Q: What does optB88-vdW give for Sb substituting for Ta (site 4 of 4) in Ta2NbN3 in P3 (25% Sb)?
A: The DOS within ~0.4 eV of EF is 0.288 states/eV per atom.

Q: What does LDA give for P_Br in ScV2N2Br in P-6m2 (1/4 substitution)?
A: The DOS within ~0.4 eV of EF is 0.724 states/eV per atom, the total spin moment ms of the cell is 0.000 μ_B and the max. atomic spin moment ms is 0.000 μ_B.

Q: What does SCAN give for a sheet of Sn2Ge2SeS7?
A: The electron effective mass m* is 0.41 m_0.

Task: estimate the TPSS result for In3PAsSb in Imm2 (remark: doubtful: it includes the strain energy of another functional's geometry).
Answer: heat of formation -0.12 eV/atom

Task: estimate the GGA-PBE result for ZnBi(001) in Pbca (12.4 Å thick).
Answer: surface energy per unit area 0.16 J m⁻²

Task: estimate the GGA-PBE result for Na2Sr6BiSbO12 in R-3.
Answer: heat of formation -2.22 eV/atom

Task: estimate the GGA-PBE result for Cd2Hg3SeTe4(100) in Imm2 (4.6 Å thick).
Answer: surface energy per unit area 0.11 J m⁻²

Task: estimate the GGA-PBE result for Zr2CSn MAX phase(11-20) in P63/mmc (5.1 Å thick).
Answer: mean nearest-neighbour distance 2.401 Å, slab thickness between the outermost nuclei 3.216 Å and minimum interatomic distance 2.161 Å

Task: estimate the RPBE result for Ga_Si in CePd2Si2 in I4/mmm (biaxial ε∥ = -1.6% on (001), doping level 1/10).
Answer: DOS within ~0.4 eV of EF 1.588 states/eV per atom, spin polarization around the Fermi energy 22.64 % and max. atomic spin moment ms 0.310 μ_B

Q: What does WC give for ZnPb(110) in Pm-3m (7.8 Å thick)?
A: The vacuum work function is 3.83 eV.

Task: estimate the GGA-PBEsol result for neutral V_Cu in TiNbCuAl5 in P4/mmm (periodic cell with 32 atoms).
Answer: DOS within ~0.4 eV of EF 0.707 states/eV per atom

Task: estimate the LDA result for RbC8(10-10) in P6/mmm (17.1 Å thick).
Answer: vacuum work function 3.32 eV